First-principles data

PbSe2 (lead diselenide) in No. 140 was studied in rev-vdW-DF2, where its volume equals 27 Å³/atom.
BaNiSn2 in No. 63 was studied in r2SCAN meta-GGA, where its volume equals 26 Å³/atom.
Ta2NbN3S3 in Pmmn was studied in r2SCAN meta-GGA, where its volume equals 18 Å³/atom.
ordered Ba0.5Ca0.5H2 in No. 26 was studied in r2SCAN meta-GGA, where its volume equals 15 Å³/atom.
ZrO(C4O4) in No. 1 was studied in r2SCAN+rVV10, where its volume equals 13 Å³/atom.
TlAu(SO4)2 in No. 12 was studied in r2SCAN+rVV10, where its volume equals 14 Å³/atom.
inverse perovskite La3SnN was studied in r2SCAN meta-GGA, where its volume equals 27 Å³/atom.
YInGa2 in No. 123 was studied in r2SCAN meta-GGA, where its volume equals 21 Å³/atom.